Formula, Space group, System, Method, Remark, Result
TlKO(0 1 0) surface, No. 12, 5.4 Å film, HSEsol, -, electron affinity 2.16 eV
copper germanide, No. 194, -, HSEsol, -, density of states within about 0.4 eV of the Fermi level 0.212 states/eV per atom
YScIrNi, F-43m, -, GAM, -, density of states within about 0.4 eV of the Fermi level 0.601 states/eV per atom
AuV₄SiC₂(11-20) surface, No. 187, 5.8 Å film, r2SCAN, -, density of states within about 0.2 eV of the Fermi level 0.818 states/eV per atom
Ni2SnSb, P-6m2, "(11-20) surface, 5.9 Å film", LDA, -, density of states within about 0.2 eV of the Fermi level 0.553 states/eV per atom
In₄WMoNa₂F₁₂, No. 139, -, N12, "doubtful: a missing or small moment may come from starting with too little spin, or none", calculated band gap 0.00 eV
BiIn₂SbO₄, No. 10, -, HSEsol, doubtful: it includes the strain energy of another functional's geometry, energy of mixing from InBiO2 and InSbO2 in the R-3m structure -4.304 meV/atom
NiPd₂, No. 71, -, PET-OMat-S (machine-learned potential), without LO-TO splitting, highest zone-center phonon frequency 206 cm-1
Al₈Ru, -, "(100)-oriented film, about 13 Å thick ({110} on the underlying cubic axes), with Ga for the outermost Al", HSE06, -, calculated band gap 0.00 eV
MgSrBaSi₂O₇, No. 4, -, r2SCAN, -, energy of mixing from Ba2MgSi2O7 and Sr2MgSi2O7 in the P-421m structure 1.404 meV/atom
Al₃BN₂P₂(11-20) surface, No. 156, 8.2 Å film, HSE06, -, ionization energy 5.33 eV
Bi₂S₂Se, No. 166, "two-dimensional structure, 1 layer", HSE06+D3, -, electron affinity 5.12 eV
Ti2PtNiSi2, R3m, "neutral Si vacancy (4-fold site), 24-atom cell", HSE06, -, calculated widest gap near the Fermi level 0.386 eV; calculated gap between filled and empty levels 0.067 eV
SnPb₄SeTe₄, No. 166, -, PBEsol, -, formation energy -0.39 eV/atom
AlAgRuTi, No. 119, -, PET-OMAD-S (machine-learned potential), -, formation energy -0.31 eV/atom
NiPt₅Fe₆(0 0 1) surface, No. 71, 5.6 Å film, PBEsol+DMFT, -, largest lasting moment of a d shell in the paramagnet 2.890 μB; largest instantaneous moment of a d shell 3.011 μB
CoRuTi₂Si₂(1 0 0) surface, No. 31, 7.6 Å film, HSE06, -, work function 4.39 eV
PdLa₂As, No. 63, "neutral V_Pd, 32-atom cell, from the pure elements", SOGGA, doubtful: it includes the strain energy of another functional's geometry, formation energy 1.64 eV
Pt₂Ge, No. 157, -, r2SCAN+SOC, -, density of states within about 0.4 eV of the Fermi level 0.244 states/eV per atom
VTaN, No. 8, -, MACE-MPA-0 (machine-learned potential), -, shear modulus (Hill average) 87.99 GPa; Young's modulus (Hill average) 236.0 GPa; highest zone-centre vibration of the computed cell 554.2 cm⁻¹; Poisson's ratio (Hill average) 0.341; longitudinal speed of sound in a polycrystal 5.709 km/s; transverse speed of sound in a polycrystal 2.804 km/s
BaGaAl, P-6m2, -, HSE06, doubtful: it includes the strain energy of another functional's geometry, formation energy -0.40 eV/atom
NbTi₂CrN₄, No. 10, "Hf_Nb, 1 in 4", HLE17, -, density of states within about 0.4 eV of the Fermi level 0.521 states/eV per atom; spin polarisation near the Fermi level 22.57 %; net spin moment of the cell 10.16 μB; largest spin moment on one atom 3.017 μB
Cu₂Ir₈SrBa₃Sb₆, No. 42, -, r2SCAN, -, formation energy -0.46 eV/atom
SnZr₂, No. 194, -, PBEsol, -, lowest optical phonon at the zone centre (negative if imaginary) 69.75 cm⁻¹